{"compound": "Hf₂Na₆O₇", "space_group": "P1̄, No. 2", "method": "r2SCAN", "single-crystal elastic constant C44 [GPa]": 44.5, "single-crystal elastic constant C55 [GPa]": 40.2, "single-crystal elastic constant C66 [GPa]": 65.2, "single-crystal elastic constant C14 [GPa]": 1.6, "single-crystal elastic constant C15 [GPa]": -2.1, "single-crystal elastic constant C16 [GPa]": -6.9}
{"compound": "AlCa₂MoO₆", "space_group": "P2₁/c, No. 14", "method": "r2SCAN+U", "single-crystal elastic constant C11 [GPa]": 307, "single-crystal elastic constant C12 [GPa]": 135, "single-crystal elastic constant C13 [GPa]": 120, "single-crystal elastic constant C22 [GPa]": 302, "single-crystal elastic constant C23 [GPa]": 126, "single-crystal elastic constant C33 [GPa]": 324}
{"compound": "Au₈Pd₂Pt", "space_group": "C2/m, No. 12", "method": "r2SCAN", "single-crystal elastic constant C44 [GPa]": 45.5, "single-crystal elastic constant C55 [GPa]": 23.9, "single-crystal elastic constant C66 [GPa]": 45.2, "single-crystal elastic constant C15 [GPa]": -10.9, "single-crystal elastic constant C25 [GPa]": 0.8, "single-crystal elastic constant C35 [GPa]": 10.6}
{"compound": "C₁₄H₁₄CdN₂O₅", "space_group": "P1̄, No. 2", "method": "r2SCAN+rVV10", "single-crystal elastic constant C11 [GPa]": 26.0, "single-crystal elastic constant C12 [GPa]": 11.2, "single-crystal elastic constant C13 [GPa]": 10.7, "single-crystal elastic constant C22 [GPa]": 68.2, "single-crystal elastic constant C23 [GPa]": 26.5, "single-crystal elastic constant C33 [GPa]": 32.0}
{"compound": "La3ZnGaSe7", "space_group": "P63", "method": "r2SCAN+rVV10", "single-crystal elastic constant C11 [GPa]": 95.7, "single-crystal elastic constant C12 [GPa]": 27.6, "single-crystal elastic constant C13 [GPa]": 43.3, "single-crystal elastic constant C33 [GPa]": 62.0, "single-crystal elastic constant C44 [GPa]": 28.2}
{"compound": "Al₆CaCu₆", "space_group": "Immm, No. 71", "method": "r2SCAN", "single-crystal elastic constant C44 [GPa]": 62.5, "single-crystal elastic constant C55 [GPa]": 75.9, "single-crystal elastic constant C66 [GPa]": 70.7}
{"compound": "N₂Se₂Sr₅", "space_group": "C2/m, No. 12", "method": "r2SCAN+rVV10", "single-crystal elastic constant C46 [GPa]": 2.5}
{"compound": "AlC₂Zr₄", "space_group": "Cmcm, No. 63", "method": "r2SCAN", "single-crystal elastic constant C11 [GPa]": 291, "single-crystal elastic constant C12 [GPa]": 103, "single-crystal elastic constant C13 [GPa]": 80.2, "single-crystal elastic constant C22 [GPa]": 258, "single-crystal elastic constant C23 [GPa]": 101, "single-crystal elastic constant C33 [GPa]": 254}